Simulation summary

crystal; symmetry; case; theory; remark; result; expt.
CsCl-type NiGa; -; -; revTPSS; -; "density of states within about 0.2 eV of the Fermi level 0.417 states/eV per atom; mean Fermi velocity 7.453 10⁵ m/s"; -
LaBi2O4Cl; P4/mmm; -; PET-OMat-S (machine-learned potential); -; lowest optical phonon at the zone centre (negative if imaginary) 43.95 cm⁻¹; -
W2MoS6; -; 2D sheet; rVV10; -; electron affinity 4.04 eV; -
LiIr; P-6m2; applied [0001]–[11-20] shear of +4.5%; GGA-PBE; doubtful; mean Fermi velocity 4.823 10⁵ m/s; -
hexagonal Co2Ge; P63/mmc; -; GGA-PBEsol; -; density of states within about 0.2 eV of the Fermi level 1.087 states/eV per atom; -
YScAlN3; P3m1; (0001)-plane biaxial strain: +1.5%; GGA-PBE; -; "energy relative to the unstrained cell 6.804 meV/atom; mean in-plane stress, positive in tension 6.212 GPa"; -
TaNbBi2; Cm; -; GGA-PBE; -; computed band gap 0.00 eV; -
VHI; P63/mmc; under 2 GPa; GGA-PBE; -; "density of states within about 0.2 eV of the Fermi level 1.181 states/eV per atom; spin polarisation near the Fermi level 100 %; largest spin moment on one atom 2.447 μB"; -
La2GaAlO6; P4/mmm; -; MACE-MPA-0 (machine-learned potential); -; elastic constant C44 118.4 GPa; -
LiTaO3; Cmcm; -; GGA-PBEsol; -; computed band gap 3.65 eV; LiTaO3 (R3c): band gap = 4.8 eV
ZrMoN2; P-6m2; -; GGA-PBE; -; "density of states within about 0.2 eV of the Fermi level 0.506 states/eV per atom; mean Fermi velocity 2.713 10⁵ m/s"; -
HgSn2ZnS4; P4/nmm; -; r²SCAN; doubtful; density of states within about 0.4 eV of the Fermi level 0.190 states/eV per atom; -